Er2Rh3Zn [P-3m1] was studied in r²SCAN (remark: 4f moments left out), where its net spin moment equals 0.00 μ_B/atom.

Mn2Se3 [R3m] was studied in r²SCAN, where its net spin moment equals 1.60 μ_B/atom.

Within r²SCAN+rVV10, FeH(OH)F2·H2O [C2/m] is found to have a net spin moment of 0.00 μ_B/atom.

Within r²SCAN+rVV10, Tl2PoSe4 [Pmc21] is found to have a net spin moment of 0.00 μ_B/atom.